DFT results

Task: estimate the PBEsol result for SnWO5 [Pm, no. 6] (remark: doubtful).
Answer: average electron effective mass 0.58 m_e

Task: estimate the PBE result for Zn3S2Se [P3m1, no. 156] (+4.5% (0001) biaxial strain, out-of-plane dimension fixed).
Answer: average electron effective mass 0.12 m_e

Task: estimate the PBEsol result for SrAl2TiO6 [P4/mmm] (on the lattice of SrAl2HfO6).
Answer: average electron effective mass 0.90 m_e

Q: What does rev-vdW-DF2 give for SnGe3Se2S2 [Pm, no. 6] (+1.5% (001) biaxial strain) (remark: doubtful)?
A: The average electron effective mass is 0.54 m_e.